{"compound": "gas-phase dissociative ionization e⁻ + GeH3(OiPr) → GeH3⁺ + OiPr + 2 e⁻", "method": "ωB97M-V//ωB97X-D3(BJ)", "remark": "not checked against measurements", "0 K thermochemical limit for the reaction [eV]": 11.60}
{"compound": "the gas-phase dissociative ionization e⁻ + GaMe2(GeH3) → GaMe2⁺ + GeH3 + 2 e⁻", "method": "B2GP-PLYP-D3(BJ)//ωB97X-D3(BJ)", "remark": "not checked against measurements", "0 K thermochemical limit for the reaction [eV]": 8.81}
{"compound": "gas-phase dissociative electron attachment e⁻ + SbEt2 → SbEt⁻ + C2H5", "method": "B2GP-PLYP-D3(BJ)//ωB97X-D3(BJ)", "remark": "not checked against measurements", "0 K thermochemical limit for the reaction [eV]": 1.08}
{"compound": "gas-phase DEA reaction SiH2FI + e⁻ → SiHFI + H⁻", "method": "B2GP-PLYP-D3(BJ)//ωB97X-D3(BJ)", "remark": "not checked against measurements", "0 K thermochemical limit for the reaction [eV]": 3.27}
{"compound": "gas-phase dissociative ionization e⁻ + Rh(EtCp)2 → Rh(EtCp)⁺ + EtCp + 2 e⁻", "method": "ωB97M-V//ωB97X-D3(BJ)", "remark": "not checked against measurements", "0 K thermochemical limit for the reaction [eV]": 10.06}
{"compound": "gas-phase electron-impact dissociative ionization SiBrI3 + e⁻ → I⁺ + SiBrI2 + 2e⁻", "method": "PBE0-D3(BJ)//ωB97X-D3(BJ)", "remark": "not checked against measurements", "0 K thermochemical limit for the reaction [eV]": 13.18}
{"compound": "gas-phase dissociative electron attachment e⁻ + TeHEt → TeEt + H⁻", "method": "r2SCAN-D4//ωB97X-D3(BJ)", "remark": "not checked against measurements", "0 K thermochemical limit for the reaction [eV]": 1.99}
{"compound": "the gas-phase dissociative ionization e⁻ + MeCH=NH → CH3CNH⁺ + H + 2 e⁻", "system": "parent molecule: ethanimine", "method": "ωB97M-V//ωB97X-D3(BJ)", "0 K thermochemical limit for the reaction [eV]": 10.20}